Simulation summary

CaF2 (Fm-3m) by r2SCAN -> wavenumber of the highest-lying longitudinal polar phonon 476 cm-1 [experimental value: zone-centre LO phonon 473 cm⁻¹ (fluorite)]
EuH2 (Pnma) by r2SCAN and HSE06 -> wavenumber of the highest-lying longitudinal polar phonon 1129 cm-1
GeSb2Te4 (R3m) by r2SCAN and r2SCAN+rVV10 -> wavenumber of the highest-lying longitudinal polar phonon 187 cm-1
Ag3Ga3SiSe8 (P-4) by r2SCAN and r2SCAN+rVV10 -> wavenumber of the highest-lying longitudinal polar phonon 439 cm-1
VMgSiO5 (P1) by r2SCAN+U and HSE06 -> wavenumber of the highest-lying longitudinal polar phonon 1049 cm-1
neptunium tetrachloride (I4_1/amd) by r2SCAN+rVV10 and HSE06 -> wavenumber of the highest-lying longitudinal polar phonon 301 cm-1
spinel Rh2MgO4 (Fd-3m) by r2SCAN -> wavenumber of the highest-lying longitudinal polar phonon 645 cm-1
NiCa2TeO6 (P2_1/c) by r2SCAN+U and HSE06 -> wavenumber of the highest-lying longitudinal polar phonon 744 cm-1